{"compound": "aqueous-phase oxidation of SiF₃-SnH₃ (a cluster representing SiGeSn) at the Si-Sn bond by the HO₂⁻ ion", "system": "3 further explicit waters, etchant at 1 mol/L, a second alternative to the lowest path found, multistep oxidation", "method": "PBE0-D3(BJ)/SMD//B3LYP-D4", "remark": "this method missed its lab check; rough, as a constrained structure stands in for a saddle", "free energy of activation ΔG_act (25 °C, max. rise from reactants or any prior minimum) [kJ mol⁻¹]": 34.3}
{"compound": "NH3 adsorbed on Ru(0001) precovered with 1.3 dmbd per nm²", "system": "1.59 nm² cell, dmbd: 2,3-dimethylbutadiene", "method": "rev-vdW-DF2", "remark": "this method missed its lab check on clean surfaces", "adsorption energy E_ads (negative = bound) [eV]": -1.00}
{"compound": "free-standing (111) slab of polar orthorhombic (Pca21) Hf₀.₅Zr₀.₅O₂ with 5 cation layers", "system": "polarization along c, alternating Hf and Zr planes, 2 O per 45 Å² cell on each surface replaced by 2 F each", "method": "one-shot HSE06 on r2SCAN+rVV10 orbitals and geometries", "remark": "not checked against measurements; includes the effect of the field from its faces' net charge", "excess energy normalised to surface area, averaged over both sides, taking the crystal and free HF and H₂O at 0 K as zero [J/m2]": -0.062, "E − E_ref (ref.: bulk monoclinic P21/c with isolated HF and H₂O at 0 K) [meV per cation]": 48.5, "total-energy change per oxygen atom of the bare film replaced by 2 F, with uptake of HF and release of H₂O (exothermic if negative) [eV]": -1.923}
{"compound": "wurtzite AlN doped with 25% Y on the cation sites", "system": "fully relaxed, single Al₃₆Y₁₂N₄₈ SQS", "method": "DFT (LDA)", "√(C33^D/ρ) [km s⁻¹]": 8.51}
{"compound": "gaseous GeMeCl3", "system": "name: trichloro(methyl)germane", "method": "binary-encounter-Bethe (BEB) theory on Hartree-Fock orbitals with an ωB97M-V threshold", "remark": "not checked against measurements", "Maxwellian EII rate coefficient at kT_e = 2 eV [m³/s]": 1.8e-16, "Maxwellian EII rate coefficient at kT_e = 3 eV [m³/s]": 2e-15, "Maxwellian EII rate coefficient at kT_e = 5 eV [m³/s]": 1.6e-14, "Maxwellian EII rate coefficient at kT_e = 10 eV [m³/s]": 9.4e-14}
{"compound": "gaseous MoCl2(NCMe)⁺", "system": "quartet, rearranged, cation of: (acetonitrile)dichloromolybdenum", "method": "ωB97X-D3(BJ)", "minimum Mo-Cl distance [Å]": 2.196, "Mo–N separation [Å]": 2.083}
{"compound": "tetragonal copper dialuminide", "space_group": "I4/mcm, tetragonal", "system": "randomly distributed Cu vacancies, 9% of Cu sites, equivalent to 2.9 per 100 total lattice sites", "method": "LDA on PBEsol geometries", "N(EF) [states/(eV atom)]": 0.35}
{"compound": "SiN adsorbate on Ir(211)", "method": "rev-vdW-DF2", "minimum adsorbate–surface N–Ir distance [Å]": 1.99, "minimum adsorbate–surface Si–Ir distance [Å]": 2.38, "d(N–Si) in the adsorbate [Å]": 1.78}
{"compound": "a-Al₂O₃ surface, F surface density 7.2 nm⁻²", "system": "reaction Al* + 3 F* + 2 Zn(C2H5)2(g) → Al vacancy + AlF(C2H5)2(g) + 2 ZnF(C2H5)(g) at a top Al atom (originally bonded to 2 O and 2 F), periodic surface cell, 1.11 nm² in area", "method": "RPBE//r2SCAN+rVV10", "remark": "r2SCAN+rVV10 missed its lab check on which materials etch; one patch of a glass that a learned potential made; the surface is metastable, as it has a lower form", "ΔE_overall per atom removed [eV]": 2.98}
{"compound": "hydroxylated (101) face of α-cristobalite (SiO₂) bearing 4.9 Q³ silanols per nm²", "system": "etch step (*O)2SiF2 + CHF3(g) → (*O)SiF3 + *OCHF2 (CHF3 breaking the Si-O back bond; once the site has reacted with 1 HF), simulation box with 1.63 nm² in-plane area", "method": "HSE06-D3(BJ)//r2SCAN+rVV10", "remark": "r2SCAN+rVV10 missed its lab check on barriers", "activation energy Ea with respect to the adsorbed reactant state [eV]": 2.61, "ETS (relative to separated reactants) [eV]": 2.38, "reverse barrier [eV]": 2.25, "effective barrier (largest energy rise from an earlier to a later state along the pathway) [eV]": 2.61}
{"compound": "tungstenite (tungsten disulfide)", "space_group": "P6₃/mmc, hexagonal", "system": "Pb_W defect", "method": "DFT-HSE06", "minimum stable charge state [e]": -2}
{"compound": "amorphous oxide with a metal composition of In:Ga:Zn = 1:1:2", "system": "O atom (bonded to 2 Ga and 2 Zn; 3.50 Å from the defect) at interstitial H (charge -1; as a hydroxyl; nearest metals Zn at 2.5 Å, Zn at 2.6 Å, Ga at 2.9 Å, In at 3.4 Å and Ga at 3.5 Å)", "method": "DFT-r2SCAN", "remark": "such values missed their lab check; a learned potential made the glass; metals trap two of the electrons, and in HSE06 such forms are almost never as stable as charge +1", "electric quadrupole coupling constant C_Q of the O-17 nucleus [MHz]": 2.78, "quadrupole asymmetry parameter η": 0.45}
{"compound": "(010)-oriented monoclinic ZrO₂ between two (001)-oriented TiN electrodes with O added at an areal density of 5.5 nm⁻²", "system": "O atom (bonded to 1 Ti at 1.98 Å and 2 Zr at 2.08 to 2.17 Å; 0.9 Å from the defect's centre; 2.0 Å into the monoclinic ZrO2(010) from the electrode's outer plane) at an O vacancy (2.0 Å into the monoclinic ZrO2(010) from the electrode's outer plane) in a stack", "method": "LAK ΔSCF on r2SCAN geometries", "remark": "atoms' shifts narrowly missed their lab check; one small model of the interface; includes a wider rearrangement of the stack; atoms move off their sites; the defect has rebonded away from its first site; the oxide's binding energies are probably too high", "O 1s XPS peak position in binding energy (EF = 0, calibrated to one measured peak) [eV]": 530.33}
{"compound": "NbI5", "space_group": "P-1", "method": "RPBE//rev-vdW-DF2", "remark": "not checked against measurements; has imaginary modes", "Gf at 200 °C vs. solid Nb and I2 gas at 1 bar (harmonic) [eV/atom]": -0.102, "Gf at 300 °C vs. solid Nb and I2 gas at 1 bar (harmonic) [eV/atom]": -0.039, "Gf at 400 °C vs. solid Nb and I2 gas at 1 bar (harmonic) [eV/atom]": 0.023}
{"compound": "clean AlN(10-10)", "system": "gain peak (mostly the N-H stretch of weakly hydrogen-bonded NH2 bonded to Al and N) in the infrared difference spectrum (after less before, reacting groups only, field normal to the surface, 20 cm-1 line width) of the step N2H4(g) → N2H3* + H* (at two bonded surface atoms (bare Al and bare N)), 1.2 nm² cell", "method": "r2SCAN+rVV10", "remark": "the product may have lower forms", "harmonic frequency [cm⁻¹]": 3217}
{"compound": "Be–Be pair (neutral atoms, isolated)", "system": "lowest electronic state found, classical scattering by the repulsive part of the potential, Be striking Be at rest, by laboratory energy", "method": "scalar-relativistic r2SCAN", "remark": "not checked against measurements", "nuclear stopping cross-section εn at an incident energy of 200 eV [eV Å²]": 81.1, "nuclear stopping cross-section εn at an incident energy of 600 eV [eV Å²]": 97.6, "nuclear stopping cross-section εn at an incident energy of 2000 eV [eV Å²]": 93.7, "nuclear stopping cross-section εn at an incident energy of 6000 eV [eV Å²]": 68.5}
{"compound": "aqueous-phase scission of the germanium–silicon bond in GeH(OH)₂-SiH₃ (a molecular model for SiGe) by the F⁻ ion", "system": "3 extra explicit H2O, [etchant] = 1 M, direct, adduct-free alternative to the lowest pathway found", "method": "PBE0-D3(BJ)/SMD//B3LYP-D4", "remark": "this method missed its lab check; ωB97M-V's barriers for Ge and SiGe are far above those from measured etch rates", "free energy of activation ΔG_act (25 °C, max. rise from reactants or any prior minimum) [kJ mol⁻¹]": 132.5}
{"compound": "gas-phase dissociation SH(OiPr)⁺ → S(OiPr)⁺ + H", "method": "ωB97M-V//ωB97X-D3(BJ)", "remark": "not checked against measurements; the ion is at best metastable", "dissociation energy (T = 0 K) [eV]": 3.16}
{"compound": "HfO₂, polar orthorhombic phase (Pca21)", "system": "coherent (nucleation-free) switching through Pbcm, oxygen shifting across the cation planes, (001) film, -1% biaxial strain", "method": "DFT (LDA)", "remark": "the same calculation in r2SCAN+rVV10 missed its lab check; real films switch at far lower fields", "intrinsic switching field from the maximum slope of the energy path, forward [MV/cm]": 19.1, "ideal coercive field from the steepest point of the switching energy profile, backward [MV/cm]": 19.2}
{"compound": "gas-phase dissociation GaCp → Ga + Cp", "method": "B2GP-PLYP-D3(BJ)//ωB97X-D3(BJ)", "remark": "not checked against measurements", "bond dissociation energy at 0 K [eV]": 3.74}
{"compound": "clean W(110) surface", "system": "benzotriazole adsorbed, 1.13 nm² of surface per supercell", "method": "rev-vdW-DF2//r2SCAN+rVV10", "remark": "this method missed its lab check on desorption", "molecular adsorption energy (negative if bound) [eV]": -3.74}
{"compound": "the reaction CCCC* → 2 C2* on Si-terminated Mo3Si(110)", "method": "rev-vdW-DF2", "remark": "this method missed its lab check", "activation barrier relative to the adsorbed reactant [eV]": 1.04}
{"compound": "polar orthorhombic (Pca21) ZrO2 with Y on 6.25% of the cation sites and compensating vacancies on 1.56% of the O sites", "system": "clamped to the polar phase's (001) plane at -2% biaxial strain, in its own lowest orientation, one quasi-random Zr30Y2O63 cell", "method": "HSE06 on r2SCAN+rVV10 geometries", "remark": "not checked against measurements", "film energy relative to the polar orthorhombic phase (Pca2_1) film [meV per formula unit]": -21.3}
{"compound": "Ba-doped tetragonal (P42/nmc) ZrO₂ with Ba on 3.12% of cation sites and compensating vacancies on 1.56% of O sites", "system": "εxx = εyy = -2% referred to the polar phase's (111) plane, this phase's own lowest-energy orientation, one SQS realization, Zr₃₁BaO₆₃", "method": "HSE06 on r2SCAN+rVV10 geometries", "remark": "not checked against measurements; the tetragonal cell is distorted, and is tetragonal only on average", "offset of the highest occupied level from that of the polar Pca2_1 film, aligned at the anions [eV]": -0.10, "E_CBM − E_CBM(polar Pca21 film), aligned at the anions [eV]": 0.20}